PBE0-D3(BJ)//ωB97X-D3(BJ) gives electron-impact dissociative attachment of SnF2I gas forming SnFI and F⁻ (remark: not checked against measurements) a thermodynamic threshold energy at 0 K of -0.29 eV.
B2GP-PLYP-D3(BJ)//ωB97X-D3(BJ) gives the gas-phase dissociative electron attachment e⁻ + (CH2SiCl2)2 → C2H4Cl3Si2⁻ (SMILES Cl[Si]1C[Si](Cl)(Cl)C1) + Cl (parent molecule: 1,1,3,3-tetrachloro-1,3-disilacyclobutane) (remark: not checked against measurements) a thermodynamic threshold energy at 0 K of 2.37 eV.
r²SCAN-D4//ωB97X-D3(BJ) gives the gas-phase dissociative ionization e⁻ + AlH(NHMe) → AlH⁺ + NHMe + 2 e⁻ (remark: not checked against measurements) a thermodynamic threshold energy at 0 K of 10.91 eV.
CCSD(T)//ωB97X-D3(BJ) predicts that the gas-phase ion-pair formation e⁻ + PhSH → C6H5S⁺ (SMILES [S]c1ccccc1) + H⁻ + e⁻ (parent molecule: benzenethiol) (remark: not checked against measurements; a ground state's spin is unsure; spin-contaminated) has a thermodynamic threshold energy at 0 K of 11.10 eV.